Computed values

Q: What does HSE06-D3(BJ)//r2SCAN+rVV10 give for the reaction O-SnMe(NMe2)2* + NH3 → O-SnMe(NH2)(NMe2)* + HNMe2 (co-reactant's ligand exchange; following O-H* + SnMe(NMe2)3 → O-SnMe(NMe2)2* + HNMe2; the grafted Sn is bonded to one O of the surface) on α-cristobalite SiO2(101) slab with 4.9 single Si–OH groups per square nanometer of surface (in-plane supercell area of 1.63 nm²) (remark: not checked against measurements)?
A: The E_ads before reaction (negative = bound) is -0.65 eV, the reaction energy from separated reactants to separated products is -0.01 eV, the energy of the separated products relative to the separated reactants for the best site identified is -0.08 eV, the energy change on going from infinitely separated reactants to surface-bound products, before any desorb is -0.84 eV and the desorption energy of the gaseous byproduct is 0.83 eV.

Q: What does rev-vdW-DF2//r2SCAN+rVV10 give for the reaction MoF6 → MoF5* + F* (dissociative adsorption) on bare monoclinic HfO2(-111) (1.31 nm² cell) (remark: not checked against measurements)?
A: The reactant adsorption energy (negative if bound) is -2.12 eV.